First-principles data

Compound & Symmetry & System & Method & Total energy per atom referenced to zero strain [meV/atom] & Mean in-plane stress (negative in compression) [GPa] \\
\hline
GaAl$_2$N$_3$ & P6$_3$mc, #186 & (0001) biaxial strain, ε = -0.5% & PET-OMat-S (machine-learned potential) & 0.765 & -2.247 \\